The point defect Nb_La in rhombohedral perovskite LaAlO₃ was studied in DD-RSH-CAM, where its d_NN(Nb–O) at q = +2 equals 1.98 Å, its distance of the Nb atom from the lattice site, charge +2 equals 0.59 Å, its d_NN(Nb–O) at q = +1 equals 2.04 Å, its distance of the Nb atom from the lattice site, charge +1 equals 0.83 Å, its d_NN(Nb–O) at q = 0 equals 2.09 Å and its distance of the Nb atom from the lattice site, charge 0 equals 0.79 Å.